| formula | space group | theory | volume [Å^3/atom] |
|---|---|---|---|
| CdP | Pbca | PET-MAD-S 1.6 (machine-learned potential) | 21.5 |